Simulation summary

We ran r²SCAN+U on LuFeF6 (space group Fm-3m) and found that its gravimetric capacity when filled with Li is 76 mAh/g and its mean potential for lithium intercalation is 3.14 V. When GdMnO4 (space group I41/amd) is calculated with r²SCAN+U, the gravimetric capacity when filled with Li is 95 mAh/g and the mean potential for lithium intercalation is 2.90 V. We ran r2SCAN meta-GGA on GdCu6O8I (space group Fm-3m) and found that its gravimetric capacity when filled with Li is 33 mAh/g and its mean potential for lithium intercalation is 2.64 V. We ran r²SCAN+U on MnGeF8 (space group C2/c) and found that its gravimetric capacity when filled with Li is 94 mAh/g and its mean potential for lithium intercalation is 5.68 V. When murdochite-type Mg6MnO8 is calculated with derived from the filling of voids (the only filling that fitted), the gravimetric capacity when filled with Li is 80 mAh/g. When ZnNiCo3O8 (space group R3m) (element: Li) is calculated with derived from the filling of voids (a learned potential's choice of filling), the gravimetric capacity when filled with Li is 61 mAh/g. We ran derived from the filling of voids (a learned potential's choice of filling) on Cu2Cr2O7Cl2 (space group C2) (element: Li) and found that its gravimetric capacity when filled with Li is 64 mAh/g. When Mn5O8 (space group C2/m) is calculated with r²SCAN+U, the gravimetric capacity when filled with Li is 65 mAh/g and the mean potential for lithium intercalation is 2.75 V. We ran derived from the filling of voids (a learned potential's choice of filling) on CuInF6 (space group P312) and found that its gravimetric capacity when filled with Li is 90 mAh/g. When monoclinic iron(III) niobate (space group P2/c) is calculated with r²SCAN+U, the gravimetric capacity when filled with Li is 122 mAh/g, the mean potential for lithium intercalation is 2.07 V and the max. Li insertion strain (fully filled) is 4.8 %.